Simulation summary

## migration of the O atom deeper into Pt at its (111) surface, the most weakly bound atom of an adsorbed layer of 10.6 O atoms/nm² (5 per cell), with the others left on the surface, from its most stable site on the surface to that up to 2.15 Å deep
r2SCAN+rVV10 on rescaled rev-vdW-DF2 geometries results
remark: not checked against measurements; the layer reconstructs the surface, and other reconstructions may be lower
overall activation energy (no ZPE): 1.88 eV

## Ge [Fd-3m], ordered alloy with Al on 1 of 16 Ge sites, neutral Ge15Al cell of symmetry F-43m, in tension along [111], other stresses relaxed
DFT (r2SCAN) results
E_strain at tensile strain ε = 15%: 171.3 meV atom⁻¹
E_strain at tensile strain ε = 17.5%: 221.9 meV atom⁻¹
E_strain at tensile strain ε = 18.6%: 244.5 meV atom⁻¹
E_strain at tensile strain ε = 20%: 273.4 meV atom⁻¹
E_strain at tensile strain ε = 22.5%: 323.1 meV atom⁻¹

## tantalum heminitride [No. 162], vacancy-mediated migration of Be, on Ta's site, paired with a vacancy of Ta
RPBE on r2SCAN geometries results
remark: not checked against measurements; activation energies built on it missed their lab check
migration barrier within the (001) plane: 2.98 eV
upper limit on the migration energy for diffusion in all three dimensions: 3.34 eV
highest saddle-point energy for solute jumps, relative to the most stable solute–vacancy pair: 2.98 eV

## Co/Si-terminated CoSi2(110) with adsorbed CH3NC(CH3)NCH
rev-vdW-DF2 results
minimum adsorbate–surface C–Si distance: 1.89 Å
minimum adsorbate–surface N–Co distance: 2.00 Å
minimum adsorbate–surface N–Si distance: 1.83 Å
max. C-N bond length (adsorbate): 1.46 Å
r(C–C) within the adsorbate: 1.50 Å

## gallium monophosphide, Rh_Ga, net spin 0 μB at charge +2 and 1 μB at charge +1
DD-r2SCAN results
remark: such values missed their lab check
emission bandwidth at 0 K for electron capture by a center of charge +2: 0.16 eV

## C2H2 on the Al-terminated CuAl2(001) slab (θ phase, initial N adatom density 5.5 per nm²), 1.46 nm² cell
optB88-vdW//rev-vdW-DF2 results
remark: the same calculation in rev-vdW-DF2 missed its lab check on clean surfaces; the surface itself rearranges; the layer rearranges into a higher form than its reference, and a lower one may exist; an adsorbed state may be short-lived
energy of adsorption (negative = exothermic): -2.34 eV
change in adsorbate binding energy from the clean surface (positive = weakened, negative = strengthened): -0.09 eV

## C at an interstitial site near the interface between (0001)-oriented 4H-SiC and its Al2O3 overlayer, 4.4 Å into the 4H-SiC from interface 1, the Si face, (0001), of 4H-SiC against Al2O3, bonded to 1 C + 2 Si at charge +2, bonded to 1 C + 3 Si at charge -2
hybrid DFT (HSE06) results
remark: one site in one model
M_tot (spin) for charge state -2: 0.00 Bohr magnetons
length of the shortest bond formed by the C atom, with C, in the -2 charge state: 1.475 Å
q_IAO(C), charge state -2: -0.90 e

## Ag_i in amorphous In2O3, charge +2, mean over cells
DFT (r2SCAN) results
remark: a learned potential made the glass
Bader net charge q_B of Ag at the initial site of the migration path: 0.86 e
N↑ − N↓ in the initial state of migration: 1 Bohr magnetons
NN distance of Ag (initial state, IS, of the migration path): 2.14 Å
elastic strain energy of the glass network at the start of migration: 2.46 eV

## Al3Ir [No. 194], Na3As-type structure, in tension along [2-1-10], other stresses relaxed
DFT (PBEsol) results
remark: past the first instability in r2SCAN
true stress at 20% elongation: 20.9 GPa
true stress at 22.5% elongation: 21.2 GPa
true stress at 25% elongation: 21.3 GPa
true stress at 27.5% elongation: 21.3 GPa
true stress at 30% elongation: 21.1 GPa
true stress at 32.5% elongation: 20.7 GPa

## adsorbate-free β-Si3N4(0001), C atom (in C12H9Co2O6; bonded to O and Co; C-O 1.14 Å, C-Co 1.77 Å; one of 3 alike) of reacted dicobalt hexacarbonyl tert-butylacetylene (split into C12H9Co2O6 (on N and Si) and H (on N)), coverage 0.67 per nm²
r2SCAN on r2SCAN+rVV10 geometries results
remark: the surface is metastable, as it has a lower form; other products may be lower
Bader charge on C in the ground state: 1.00 e
initial-state C 1s CLS range over like atoms (max − min): 0.26 eV

## the reaction cyclo[C(CH3)(SiI2)CHCHCHCH]* → cyclo[C(CH3)(SiI)CHCHCHCH]* + I* on Si-terminated HfSi(210) (axes b < c < a)
r2SCAN+rVV10//rev-vdW-DF2 results
remark: not checked against measurements
Δ_rE for separately adsorbed species: -0.32 eV

## amorphous oxide of In and Ga in the atomic ratio 2:1, In atom (bonded to 6 O; 3.77 Å from the defect) at an O vacancy (charge +2; the missing O was bonded to 2 In and 1 Ga; nearest metals Ga at 2.0 Å, In at 2.3 Å, In at 2.5 Å, Ga at 2.7 Å and In at 3.0 Å)
DFT (r2SCAN) results
remark: not checked against measurements; a learned potential made the glass; without the cell's charged background, about 0.2 eV higher per unit of positive charge; with the core hole its sign may differ
In 1s binding energy shift without final-state effects, relative to the In average in the defect-free film: 0.14 eV
initial-state ΔBE(In 1s) vs. the same atom without the defect: 0.14 eV

## N at a subsurface interstitial site of Mo(100), the most weakly bound atom of an adsorbed layer of 10.1 N atoms/nm² (8 per cell), with the others left on the surface, most stable site 2.15 to 4.3 Å deep
rev-vdW-DF2 results
lowest of three vibrational eigenfrequencies with only the N atom free to move: 419 cm^-1
middle of the three vibrational frequencies of N (host atoms fixed): 430 cm^-1
frequency ν of the stiffest of the three localized N modes with the host held fixed: 720 cm^-1

## N2H4 on the hfac-covered Ru(0001) surface (1.3 hfac nm⁻²), 1.59 nm² cell, hfac: hexafluoroacetylacetonate
rev-vdW-DF2 results
minimum adsorbate–surface N–Ru distance: 2.16 Å
max. N-H bond length (adsorbate): 1.04 Å
r(N–N) within the adsorbate: 1.47 Å

## OH-covered β-Ga2O3(010) (terminal hydroxyl density 5.8 nm⁻², bridging hydroxyl density 5.8 nm⁻²), O atom (in CH3O; bonded to C, and to Ga of the surface; accepting an H bond from O) of the adsorbed product of the step OH* + MeOH → OMe* + H2O, coverage 0.73 per nm²
r2SCAN ΔSCF on r2SCAN+rVV10 geometries results
remark: its lab check passed, but had no case like this; the product may have lower forms
O 1s core-level binding energy (CLBE, from the surface's pre-adsorption vacuum level, aligned to one measured peak): 536.21 eV
O 1s BE shift from the substrate signal: 0.47 eV
O 1s initial-state shift vs. the substrate line: -0.26 eV
final-state relaxation term in BE(O 1s) − BE(substrate O 1s): 0.73 eV

## ferroelectric orthorhombic hafnium(IV) oxide, Ta_Hf-Mg_Hf pair, charge -2, spin 1/2, about C1 symmetry, nucleus: Hf with 7 O at 2.04 to 2.23 Å, 3.45 Å from the atom with the most spin
DD-PBE0 on HSE06 geometries results
remark: the electron may be partly the host's own
net unpaired spin inside the atomic Voronoi polyhedron: 0.006 electrons